Calculated properties

[r²SCAN] HfZrIn2 in Cmmm: plasma frequency = 4.94 eV, rms Fermi velocity = 6.07 ×10⁵ m/s, resistivity times mean free path = 12.8 ×10⁻¹⁶ Ω m², lowest plasma frequency = 4.15 eV, highest plasma frequency = 5.33 eV, resistivity times mean free path along best axis = 11.3 ×10⁻¹⁶ Ω m²
[r²SCAN] Ba3LaAu2Ga6 in P6/mmm: plasma frequency = 3.15 eV, rms Fermi velocity = 3.80 ×10⁵ m/s, resistivity times mean free path = 22.4 ×10⁻¹⁶ Ω m², lowest plasma frequency = 2.55 eV, highest plasma frequency = 3.41 eV, resistivity times mean free path along best axis = 22.1 ×10⁻¹⁶ Ω m²